{"compound": "cotunnite-type calcium hydride(0 1 0) surface", "system": "film thickness 3.6 Å", "method": "PET-OMat-S (machine-learned potential)", "surface energy [J m-2]": 0.5}